DFT results

ordered Sc0.125Ga0.875N in Cm, N vacancy defect (Vac_N), 2a site (0.76, 0, 0.65), most favorable growth conditions for the defect by r²SCAN with HSE06 band edges (remark: further charges may be stable) => formation energy with Fermi level at valence band top (charge +3) -1.51 eV, formation energy with Fermi level at valence band top (charge +2) -1.09 eV, formation energy with Fermi level at valence band top (charge +1) -0.39 eV, formation energy with Fermi level at valence band top (charge 0) 2.43 eV, formation energy with Fermi level at valence band top (charge -1) 5.76 eV, formation energy with Fermi level at valence band top (charge -2) 9.36 eV
zinc-blende CdTe, Sn_i migration, doubly positive by RPA+ on r²SCAN's orbitals (remark: this method missed its lab check) => migration barrier (in all three dimensions) 0.81 eV
SrIn2Se4 in Fddd, La replacing Sr (La_Sr), 8a site (0.12, 0.12, 0.12), most favorable growth conditions for the defect by r²SCAN+rVV10 with HSE06 band edges (remark: further charges may be stable) => formation energy with Fermi level in mid gap -0.14 eV
CaIrO3 in Cmcm, neutral Ca vacancy defect (Vac_Ca), Ca-rich growth conditions by r²SCAN => formation energy 6.40 eV